Calculated properties

[r2SCAN meta-GGA] Ba2Mg2Sb2O [P6_3/mmc, #194] (remark: without LO-TO splitting): highest zone-center phonon = 636 cm-1